Simulation summary

- orthorhombic LiNi2AsP (space group Cmcm, No. 63): DFT (PBEsol) average distance from As to its 5 nearest neighbors 2.324 Å
- Y2Ru4Ge2AsP (space group Amm2): r2SCAN meta-GGA average distance from As to its 5 nearest neighbors 2.438 Å